* Pb3SnTe3S (space group Cm): r2SCAN mixing energy relative to Pb3SnS4 and Pb3SnTe4 in the R-3m structure 21.59 meV/atom
* Ru2Co(0001) (space group P-3m1), 12.6 Å thick film: PBEsol+DMFT largest long-lived d-shell local moment in the paramagnetic state 0.534 μB, highest instantaneous on-site magnetic moment of the d electrons 1.611 μB, quasi-particle mass in units of the bare band mass 1.521
* MgAu5Ag2 (space group C2/m), zinc atom occupying a magnesium lattice site, 1 of 4 replaced: PBEsol substitution energy 1.12 eV
* CsBC4N4 (space group C2/c): HSE06 theoretical max. energy gap near E_F 8.158 eV, theoretical HOMO-LUMO gap 8.158 eV
* Sc4Ge2N (space group I4/mmm), carbon atom occupying a nitrogen lattice site, 1 of 5 replaced: PBEsol DOS within ~0.4 eV of E_F 0.600 states/eV per atom
* Ca2AlGeP (space group P2_1/m), mercury atom occupying an aluminum lattice site, 12.5% Hg-doped: vdW-DF3-opt1 theoretical HOMO-LUMO gap 0.000 eV
* Fe6Co3PtNi2 (space group P4/mmm): PBEsol ΔH_f 0.00 eV/atom
* Ge3Si (space group P3m1), P substituting for Si (site 1 of 4), 1 in 12: PBEsol (remark: doubtful) net magnetic moment of the simulation cell (spin only) 0.251 μB, largest single-site spin moment (m_max) 0.021 μB
* MnPd14Cu (space group P4/mmm), platinum atom occupying a palladium lattice site (site 4 of 5), 1 of 28 replaced: r2SCAN+rVV10 DOS within ~0.4 eV of E_F 1.140 states/eV per atom, spin polarization near E_F -11.97 %, net magnetic moment of the simulation cell (spin only) 15.57 μB, largest single-site spin moment (m_max) 4.228 μB
* Hf4C2AsTe (space group P-6m2): rev-vdW-DF2 DOS within ~0.2 eV of E_F 0.297 states/eV per atom
* LaAu6 (space group C2/c), (001) surface, 8.9 Å film: HSE06 theoretical E_gap 0.00 eV
* Sc3MnNi2 (space group P4/mmm), (110) surface, 6.6 Å film: PBEsol DOS within ~0.2 eV of E_F 0.983 states/eV per atom, spin polarization near E_F -24.11 %, largest single-site spin moment (m_max) 2.959 μB
* layered perovskite Sr2RuO4 (space group I4/mmm), (001) surface, 19.0 Å film: PBEsol+DMFT largest long-lived d-shell local moment in the paramagnetic state 0.929 μB, highest instantaneous on-site magnetic moment of the d electrons 1.770 μB, quasi-particle mass in units of the bare band mass 1.977
* Mo2Ge3(001) (space group C2/m), 8.0 Å thick film: BEEF-vdW theoretical E_gap 0.00 eV
* Co5Pd3 (space group R3m): PBEsol ΔH_f 0.10 eV/atom
* cadmium monoxide (space group P6_3mc), neutral missing oxygen atom (site 2 of 2), supercell of 32 atoms: LC-ωPBE theoretical max. energy gap near E_F 5.220 eV, theoretical HOMO-LUMO gap 5.220 eV; vs experimental value: undoped CdO (phase not stated): band gap = 0.84 eV (low-temperature data where available)
* MgCd2SSe2 (space group P3m1): r2SCAN-L m_h* (harmonic average over directions) 0.613 m_e
* chalcopyrite silver aluminum ditelluride, gadolinium atom occupying a silver lattice site, 1 of 10 replaced: mBEEF (remark: doubtful) net magnetic moment of the simulation cell (spin only) 8.75 μB, largest single-site spin moment (m_max) 7.325 μB
* Zn2SeTe (space group Cm), (010) surface, 6.2 Å film: HISS theoretical E_gap 2.93 eV; vs experimental value: bulk ZnSe0.5Te0.5 (alloy, F-43m): band gap = 2.12 eV
* Pd3AgCu2 (space group P4/mmm), neutral missing palladium atom (8-fold site), supercell of 24 atoms: PBEsol (remark: doubtful) DOS within ~0.4 eV of E_F 0.957 states/eV per atom
* Si3C2Ge (space group Pmn21): r2SCAN DOS within ~0.4 eV of E_F 0.102 states/eV per atom
* FrMnSb (space group P4/nmm): r2SCAN+rVV10 theoretical max. energy gap near E_F 0.980 eV, theoretical HOMO-LUMO gap 0.980 eV
* Cu2Al3 (space group P-3m1), Li substituting for Cu, 1 in 12: HSE06 (remark: doubtful: it includes the strain energy of another functional's geometry) substitution energy 0.56 eV
* NiPtAl (space group Pnma): r2SCAN atomic volume 13.1 Å^3/atom